Calculated properties

According to r2SCAN meta-GGA, interstitial H in zinc blende BN (net spin 0 μB at charge +1 and 1 μB at charge 0) has a mass-weighted structural difference ΔQ = (Σ mi ΔR_i²)^½ between charge states +1 and 0 of 0.86 amu^½ Å and a largest atomic displacement between the +1 and 0 charge states of 0.46 angstrom. At the r2SCAN meta-GGA level, the complex formed by Pt on a lattice site and C on a lattice site in diamond cubic Si [Fd-3m] (net spin 0 μB at charge 0 and 1 μB at charge -1) shows a mass-weighted structural difference ΔQ = (Σ mi ΔR_i²)^½ between charge states 0 and -1 of 1.24 amu^½ Å and a largest atomic displacement between the 0 and -1 charge states of 0.07 angstrom. According to HISS, the complex formed by interstitial H and Al-site Mg in sapphire (Al2O3) (net spin 1 μB at charge -1 and 0 μB at charge -2, in a metastable form at charge -1) (remark: one charge is never the lowest (negative U); the pair isn't bound at some charges) has a mass-weighted structural difference ΔQ = (Σ mi ΔR_i²)^½ between charge states -1 and -2 of 2.71 amu^½ Å and a largest atomic displacement between the -1 and -2 charge states of 0.31 angstrom. According to r2SCAN meta-GGA, the complex formed by interstitial H and Si-site As in 4H-SiC (on the hexagonal site of Si, net spin 0 μB at charge +2 and 1 μB at charge +1, in a metastable form at charge +1) (remark: one charge is never the lowest (negative U); the pair isn't bound at some charges) has a mass-weighted structural difference ΔQ = (Σ mi ΔR_i²)^½ between charge states +2 and +1 of 1.68 amu^½ Å and a largest atomic displacement between the +2 and +1 charge states of 1.12 angstrom. According to HSE06 hybrid DFT, interstitial O near the interface of HfO2/SiO2 on Si(001) (2.7 Å into the amorphous SiO2 from interface 2, the first interface of SiO2 with HfO2, bonded to 2 Si at charge -1, bonded to 2 Si at charge -2) (remark: one site in one model; its rebonding leaves an atom further out short of a bond; not converged with the cell's size; this method missed its lab check) has a mass-weighted atomic displacement on charge capture or emission, ΔQ (-1/-2) of 2.6 amu^½ Å. According to r2SCAN meta-GGA, an O-vacancy complex in cubic diamond (C) (net spin 0 μB at charge +2 and 1 μB at charge +1) (remark: may be a broken-symmetry spin state; one charge would lose its carrier to a band) has a mass-weighted structural difference ΔQ = (Σ mi ΔR_i²)^½ between charge states +2 and +1 of 0.35 amu^½ Å and a largest atomic displacement between the +2 and +1 charge states of 0.04 angstrom. According to HSE06 hybrid DFT, Zr-site Cd in monoclinic ZrO2 (net spin 0 μB at charge 0 and 1 μB at charge -1) (remark: one charge is never the lowest (negative U)) has a mass-weighted structural difference ΔQ = (Σ mi ΔR_i²)^½ between charge states 0 and -1 of 3.90 amu^½ Å and a largest atomic displacement between the 0 and -1 charge states of 0.67 angstrom. According to HSE06 hybrid DFT, Al on Hf's site next to a vacancy of O in monoclinic HfO2 [P21/c] (on the O site with 4 Hf neighbours at a mean 2.20 Å, net spin 1 μB at charge 0 and 0 μB at charge -1, in a metastable form at charge 0) has a mass-weighted structural difference ΔQ = (Σ mi ΔR_i²)^½ between charge states 0 and -1 of 2.80 amu^½ Å and a largest atomic displacement between the 0 and -1 charge states of 0.11 angstrom. According to r2SCAN meta-GGA, Ga-site Mo in monoclinic Ga2O3 (on the Ga site with 4 O neighbours at a mean 1.84 Å, net spin 0 μB at charge +3 and 1 μB at charge +2, in a metastable form at charge +2) has a mass-weighted structural difference ΔQ = (Σ mi ΔR_i²)^½ between charge states +3 and +2 of 4.01 amu^½ Å and a largest atomic displacement between the +3 and +2 charge states of 0.30 angstrom. At the HSE06+D3(BJ) level, an O vacancy near the interface of a-SiO2 on ML MoS2 (5.1 Å into the amorphous SiO2 from interface 1, at a site bonded to 2 Si) (remark: one site in one model; one charge is only metastable; this method missed its lab check; includes rebonding) shows a mass-weighted atomic displacement on charge capture or emission, ΔQ (+1/0) of 8.6 amu^½ Å. At the HISS level, Cd on Ga's site next to a vacancy of Ga in wurtzite GaN [P63mc] (net spin 2 μB at charge +2 and 1 μB at charge +1) (remark: the same atoms are lower as another defect) shows a mass-weighted structural difference ΔQ = (Σ mi ΔR_i²)^½ between charge states +2 and +1 of 2.02 amu^½ Å and a largest atomic displacement between the +2 and +1 charge states of 0.18 angstrom. At the r2SCAN meta-GGA level, Mg-site Ti in B1 MgO (net spin 0 μB at charge +2 and 1 μB at charge +1) shows a mass-weighted structural difference ΔQ = (Σ mi ΔR_i²)^½ between charge states +2 and +1 of 1.10 amu^½ Å and a largest atomic displacement between the +2 and +1 charge states of 0.11 angstrom. At the r2SCAN meta-GGA level, In-site Ag in bixbyite In2O3 (on the In site with 6 O neighbours at a mean 2.19 Å, net spin 1 μB at charge +1 and 0 μB at charge 0, in a metastable form at charge +1) shows a mass-weighted structural difference ΔQ = (Σ mi ΔR_i²)^½ between charge states +1 and 0 of 1.78 amu^½ Å and a largest atomic displacement between the +1 and 0 charge states of 0.17 angstrom. At the HSE06 hybrid DFT level, the complex formed by a missing N atom and Al-site B in 2H-AlN (net spin 0 μB at charge +1 and 1 μB at charge 0) shows a mass-weighted structural difference ΔQ = (Σ mi ΔR_i²)^½ between charge states +1 and 0 of 1.06 amu^½ Å and a largest atomic displacement between the +1 and 0 charge states of 0.21 angstrom. According to HISS, the complex formed by interstitial O and Si-site P in beta-Si3N4 (net spin 1 μB at charge -2 and 0 μB at charge -3, in a metastable form at charge -2) (remark: it has rearranged away from the named sites; one charge is never the lowest (negative U)) has a mass-weighted structural difference ΔQ = (Σ mi ΔR_i²)^½ between charge states -2 and -3 of 1.81 amu^½ Å and a largest atomic displacement between the -2 and -3 charge states of 0.29 angstrom. At the HSE06 hybrid DFT level, the complex formed by Si-site Sn and O-site F in low quartz (SiO2) (net spin 1 μB at charge 0 and 0 μB at charge -1, in a metastable form at charge -1) (remark: it has rearranged away from the named sites) shows a mass-weighted structural difference ΔQ = (Σ mi ΔR_i²)^½ between charge states 0 and -1 of 5.85 amu^½ Å and a largest atomic displacement between the 0 and -1 charge states of 0.54 angstrom. At the DD-r2SCAN level, Ti-site Tc in antiferrodistortive SrTiO3 (net spin 1 μB at charge +2 and 2 μB at charge +1) (remark: depends on the cell's size; may include a distortion of the host itself) shows a mass-weighted structural difference ΔQ = (Σ mi ΔR_i²)^½ between charge states +2 and +1 of 2.30 amu^½ Å and a largest atomic displacement between the +2 and +1 charge states of 0.12 angstrom. According to HSE06 hybrid DFT, the complex formed by a missing As atom and As-site Se in ZB GaAs (net spin 1 μB at charge -1 and 0 μB at charge -2, in a metastable form at charge -1) (remark: one charge is never the lowest (negative U); the same atoms are lower as another defect; it has rearranged away from the named sites) has a mass-weighted structural difference ΔQ = (Σ mi ΔR_i²)^½ between charge states -1 and -2 of 2.58 amu^½ Å and a largest atomic displacement between the -1 and -2 charge states of 0.21 angstrom. At the HSE06 hybrid DFT level, an H interstitial near where Si3N4 meets the (1-100) face of GaN (0.0 Å into the GaN from interface 2, bonded to 1 N at charge +1, bonded to 1 Si at charge -1) (remark: one site in one model; one charge is only metastable; its depth differs with its charge; this method missed its lab check; includes rebonding) shows a mass-weighted atomic displacement on charge capture or emission, ΔQ (+1/-1) of 5.6 amu^½ Å. According to HSE06 hybrid DFT, an O vacancy near the SiO2/Al0.25Ga0.75N interface, polar faces of Al0.25Ga0.75N (1.4 Å into the amorphous SiO2 from interface 2, the N face, (000-1), of Al0.25Ga0.75N against SiO2, at a site bonded to 2 Si) (remark: one site in one model; not converged with the cell's size; this method missed its lab check; includes rebonding) has a mass-weighted atomic displacement on charge capture or emission, ΔQ (+2/0) of 9.0 amu^½ Å. According to HISS, the complex formed by interstitial F and In-site Hf in InGaZnO4 [P2/m] (with its cations ordered, on the In site with 6 O neighbours at a mean 2.19 Å, net spin 1 μB at charge +1 and 0 μB at charge 0, in a metastable form at charge 0) has a mass-weighted structural difference ΔQ = (Σ mi ΔR_i²)^½ between charge states +1 and 0 of 3.87 amu^½ Å and a largest atomic displacement between the +1 and 0 charge states of 0.22 angstrom. According to r2SCAN meta-GGA, C on O's site in hexagonal La2O3 [P-3m1] (net spin 1 μB at charge +3 and 2 μB at charge +2, in a metastable form at charge +2) (remark: one charge is never the lowest (negative U)) has a mass-weighted structural difference ΔQ = (Σ mi ΔR_i²)^½ between charge states +3 and +2 of 4.68 amu^½ Å and a largest atomic displacement between the +3 and +2 charge states of 0.36 angstrom. At the HSE06 hybrid DFT level, a single oxygen vacancy near the interface between (100)-oriented orthorhombic HfO2 and the amorphous Al2O3 beneath it (5.1 Å into the amorphous Al2O3 from interface 2, at a site bonded to 3 Al) (remark: one site in one model; a lower structure may be missing; this method missed its lab check; includes rebonding) shows a mass-weighted atomic displacement on charge capture or emission, ΔQ (+2/0) of 12.3 amu^½ Å. At the HSE06 hybrid DFT level, a Ga vacancy near the interface of a HfO2 layer on a GaN(0001) substrate (4.2 Å into the GaN from interface 2, the N face, (000-1), of GaN against HfO2, at a site bonded to 4 N) (remark: one site in one model; the defect moves or rebonds away from this site; includes a wider rearrangement of the stack; this method missed its lab check; includes rebonding) shows a mass-weighted atomic displacement on charge capture or emission, ΔQ (+3/-1) of 21.5 amu^½ Å. According to HSE06 hybrid DFT, V_O near the a-ZrO2/a-SiO2 interface (2.7 Å into the amorphous SiO2 from interface 2, at a site bonded to 2 Si) (remark: one site in one model; not converged with the cell's size; this method missed its lab check; includes rebonding) has a mass-weighted atomic displacement on charge capture or emission, ΔQ (+2/0) of 25.6 amu^½ Å. According to HSE06 hybrid DFT, Au on Hf's site in HfZrO4 [Pc] (net spin 1 μB at charge 0 and 0 μB at charge -1) has a mass-weighted structural difference ΔQ = (Σ mi ΔR_i²)^½ between charge states 0 and -1 of 3.21 amu^½ Å and a largest atomic displacement between the 0 and -1 charge states of 0.41 angstrom. At the r2SCAN meta-GGA level, an As-on-B antisite in cubic BAs [F-43m] (net spin 0 μB at charge +2 and 1 μB at charge +1) shows a mass-weighted structural difference ΔQ = (Σ mi ΔR_i²)^½ between charge states +2 and +1 of 0.75 amu^½ Å and a largest atomic displacement between the +2 and +1 charge states of 0.04 angstrom. According to HSE06 hybrid DFT, interstitial O near the interface of amorphous HfO2 on amorphous InGaZn4O7 (4.0 Å into the amorphous InGaZn4O7 from interface 2, bonded to 1 O at charge +2, bonded to 4 Zn at charge -2) (remark: one site in one model; a metastable level; the glass itself may hold the carrier; this method missed its lab check; includes rebonding) has a mass-weighted atomic displacement on charge capture or emission, ΔQ (0/-1) of 8.9 amu^½ Å. At the HSE06 hybrid DFT level, Zn on Al's site near the interface of amorphous Al2O3 on amorphous InGaZn4O7 (5.1 Å into the amorphous Al2O3 from interface 2, at a site bonded to 5 O) (remark: one site in one model; includes a wider rearrangement of the stack; involves a charge at which the stack's own anions bond to each other; not converged with the cell's size; this method missed its lab check; includes rebonding) shows a mass-weighted atomic displacement on charge capture or emission, ΔQ (+1/-1) of 13.3 amu^½ Å. At the r2SCAN meta-GGA level, Ge on Zn's site in zinc-blende ZnS [F-43m] (net spin 1 μB at charge +1 and 0 μB at charge 0) shows a mass-weighted structural difference ΔQ = (Σ mi ΔR_i²)^½ between charge states +1 and 0 of 2.15 amu^½ Å and a largest atomic displacement between the +1 and 0 charge states of 0.16 angstrom. According to DD-r2SCAN, Mo on Ga's site in zinc-blende GaP [F-43m] (net spin 2 μB at charge +1 and 1 μB at charge 0) has a mass-weighted structural difference ΔQ = (Σ mi ΔR_i²)^½ between charge states +1 and 0 of 1.02 amu^½ Å and a largest atomic displacement between the +1 and 0 charge states of 0.03 angstrom. At the HSE06 hybrid DFT level, extra O atom at an interstitial site near the amorphous HfO2/amorphous In3GaZn2O8 interface (5.4 Å into the amorphous In3GaZn2O8 from interface 2, bonded to 2 O at charge +2, bonded to 2 In + 1 Zn at charge -2) (remark: one site in one model; a metastable level; the glass itself may hold the carrier; includes a wider rearrangement of the stack; the defect moves or rebonds away from this site; not converged with the cell's size; its depth differs with its charge; this method missed its lab check; includes rebonding) shows a mass-weighted atomic displacement on charge capture or emission, ΔQ (0/-1) of 21.8 amu^½ Å.